DFT results

PBEsol0 gives delafossite LaCuO2 a computed band-gap energy of 4.62 eV.
DFT-LDA gives a neutral Sn vacancy (V(Sn)) (next to 3 Ge and 1 Sn) in hexagonal Sn2GeSi (P-6m2, no. 187) (pure-element reservoirs, 32-atom supercell) (remark: doubtful: it includes the strain energy of another functional's geometry) an E_form of 2.62 eV.
GGA-PBEsol predicts that a (10-10)-oriented film of intermetallic MgPdGa (ca. 8 Å thick, in the ordered crystal's own setting, outermost Ga sites occupied by In) has a density of states within about 0.2 eV of the Fermi energy of 0.437 states/eV per atom.
HSE gives a neutral K vacancy (5-fold site) in KAs (P212121) (32-atom cell) a computed width of the largest electronic gap close to EF of 1.236 eV and a computed HOMO-LUMO energy gap ΔEHL of 0.000 eV.
GGA-PBEsol gives the (110) surface of Ce2AuP2O (C2/m) (3.9 Å film) a mean nearest-neighbour distance of 2.280 Å, a slab thickness between the outermost nuclei of 3.037 Å and a shortest interatomic distance of 2.144 Å.
GGA-PBEsol predicts that the (110) surface of tetragonal intermetallic Mg5Rh4In (P4/mmm, no. 123) (8.8 Å thick) has a surface energy per unit area of 1.49 J m⁻².
r²SCAN gives the (110) surface of TiIr2In (P4/mmm) (8.4 Å film) a mean nearest-neighbour distance of 2.639 Å, a slab thickness between the outermost nuclei of 7.066 Å and a shortest interatomic distance of 2.510 Å.
vdW-DF3-opt1 gives a (001)-oriented film of intermetallic Mo2Pd3 (~10 Å thick ({100} of the parent cubic lattice), outermost Pd replaced by Ni) a WF of 4.55 eV.
DFT-LDA gives substitutional Ge on the Ga site (Ge(Ga)) (5-fold site) in orthorhombic intermetallic SrAu2Ga2 (Cmme, no. 67) (site fraction 1/12) a density of states within about 0.4 eV of the Fermi energy of 0.420 states/eV per atom.
r²SCAN gives substitutional Co on the Ni site (Co(Ni)) in hexagonal intermetallic Mg5Ni (P-62m, no. 189) (site fraction 1/6) (remark: doubtful) a total spin moment per cell of 1.852 μ_B.
r²SCAN gives W substituting for Sn in Sr2SnO4 (Cmce) (1 in 4) a total spin moment per cell of 2 μ_B.
GAM predicts that the (100) surface of orthorhombic iron(II) sulphate (Pmn21, no. 31) (8.9 Å thick) (remark: not the ground state) has an ionization energy of 5.17 eV.
MS-B86bl gives substitutional Nb on the W site (Nb(W)) in tetragonal hafnium tungsten titanium oxide (HfWTi2O8) (P-4m2, no. 115) (site fraction 1/4) a density of states within about 0.4 eV of the Fermi energy of 0.295 states/eV per atom.
r2SCAN+D3(BJ)-ATM gives a neutral Ga vacancy (V(Ga)) in tetragonal intermetallic Zr4AuGa (P4/mcc, no. 124) (pure-element reservoirs, 24-atom supercell) (remark: doubtful: it includes the strain energy of another functional's geometry) an E_form of 2.93 eV.
HSE predicts that substitutional Zn on the Al site (Zn(Al)) (next to 6 Cu) in monoclinic intermetallic TiCu7Al5 (C2, no. 5) (site fraction 1/10) has a density of states within about 0.4 eV of the Fermi energy of 0.282 states/eV per atom.
r2SCAN+D3(BJ)-ATM predicts that the (110) surface of tetragonal intermetallic CaYRh2 (P4/mmm, no. 123) (9.5 Å thick) has a WF of 3.36 eV.
r2SCAN+rVV10 gives substitutional Ti on the vanadium site (Ti(V)) in orthorhombic scandium orthovanadate (Cmcm, no. 63) (site fraction 1/6) a total spin moment per cell of 1 μ_B and a highest spin magnetic moment among all atomic sites of 0.294 μ_B.
SevenNet-l3i5 (machine-learned potential) predicts that cubic calcium platinum silicide (CaPtSi) (P213, no. 198) has a bulk modulus B of 80 GPa.
r²SCAN predicts that substitutional Sb on the Mg site (Sb(Mg)) in β-NaFeO2-type magnesium silicon nitride (site fraction 1/8) has a total spin moment per cell of 1 μ_B and a highest spin magnetic moment among all atomic sites of 0.210 μ_B.
r²SCAN gives the (010) surface of monoclinic Y6N5F (C2/m, no. 12) (15.5 Å thick) a computed band-gap energy of 0.00 eV.
r²SCAN gives a neutral Ni vacancy (V(Ni)) (4-fold site) in tetragonal strontium platinum nickel antimonide (Sr2PtNi3Sb4) (P-4m2, no. 115) (simulation box of 30 atoms) a density of states within about 0.4 eV of the Fermi energy of 0.514 states/eV per atom.
TASK gives the (110) surface of tetragonal intermetallic RhPt3 (P4/mmm, no. 123) (7.8 Å thick) (remark: doubtful) a density of states within about 0.2 eV of the Fermi energy of 1.652 states/eV per atom.
PBEsol+DMFT predicts that neutral Mn on the Rh site (Mn(Rh)) in tetragonal Mn2IrRhCo2Al2 (P-4m2, no. 115) (simulation box of 32 atoms) has a maximum dynamically screened moment of a d shell in the paramagnetic state of 3.503 μ_B and a max. instantaneous d moment of 3.679 μ_B.
GGA-PBEsol predicts that triclinic RbCdInIBr5 (P1, no. 1) has a GH of 4.31 GPa, a Hill Young's modulus EH of 11.56 GPa, a maximum zone-centre vibrational frequency of the computational cell of 182.4 cm⁻¹, a νH of 0.341, a longitudinal acoustic velocity (polycrystalline average) of 2.072 km/s and an isotropic aggregate VS of 1.018 km/s.